Calculated properties

compound & symmetry & system & functional & remark & total energy with respect to the R-3m structure (form 1) [meV per atom] \\
\hline
α-ThSi2-type CaSi2 & - & - & PBE & doubtful: it includes the strain energy of another functional's geometry & 20.40 \\
PbBr2 & R-3m & started as R-3m (form 2) & LDA & - & -1.35 \\
hexagonal graphite (C) & - & - & LDA & - & 2.40 \\